lone Ta adatom on 3% biaxially compressed Cu(110) by transition-state theory on RPBE with r²SCAN+rVV10's prefactor (remark: not checked against measurements; the adatom is metastable, as it's lower once it enters or rearranges the surface; the adatom is partly embedded, or the surface buckles under it; the prefactor is assumed, and may be tenfold off) -> per-path rate constant for adatom exchange with a surface atom at 25 °C 1.3e+09 s⁻¹, per-path rate constant for adatom exchange with a surface atom at 100 °C 6.8e+09 s⁻¹, per-path rate constant for adatom exchange with a surface atom at 250 °C 4.6e+10 s⁻¹, per-path rate constant for adatom exchange with a surface atom at 400 °C 1.3e+11 s⁻¹
a single Sb adatom on Mo(211) by transition-state theory on RPBE with r²SCAN+rVV10's prefactor (remark: the same calculation in r2SCAN+rVV10 missed its lab check on barriers; the prefactor is assumed, and may be tenfold off) -> per-path rate constant for adatom exchange with a surface atom at 25 °C 2.7e-14 s⁻¹, per-path rate constant for adatom exchange with a surface atom at 100 °C 4.2e-09 s⁻¹, per-path rate constant for adatom exchange with a surface atom at 250 °C 0.0034 s⁻¹, per-path rate constant for adatom exchange with a surface atom at 400 °C 6.5 s⁻¹
a single V adatom on Au(111) by transition-state theory on r²SCAN+rVV10 (remark: this method missed its lab check on barriers; the prefactor is assumed, and may be tenfold off) -> per-path rate constant for adatom exchange with a surface atom at 25 °C 4400 s⁻¹, per-path rate constant for adatom exchange with a surface atom at 100 °C 250000 s⁻¹, per-path rate constant for adatom exchange with a surface atom at 250 °C 2.6e+07 s⁻¹, per-path rate constant for adatom exchange with a surface atom at 400 °C 3.4e+08 s⁻¹
yttrium adatom on aluminum (100) by transition-state theory on PBEsol with r²SCAN+rVV10's prefactor (remark: the same calculation in r2SCAN+rVV10 missed its lab check on barriers; the prefactor is assumed, and may be tenfold off) -> per-path rate constant for adatom exchange with a surface atom at 25 °C 1.4e+07 s⁻¹, per-path rate constant for adatom exchange with a surface atom at 100 °C 1.6e+08 s⁻¹, per-path rate constant for adatom exchange with a surface atom at 250 °C 2.5e+09 s⁻¹, per-path rate constant for adatom exchange with a surface atom at 400 °C 1.2e+10 s⁻¹